DFT results

1. YRuAl in Pbcm: r²SCAN average Bader volume of Y 16.3 Å^3, average Bader volume of Ru 31.2 Å^3, average Bader volume of Al 10.9 Å^3
2. InTaSe₂ in P6̄m2, #187: r²SCAN bulk modulus 49 GPa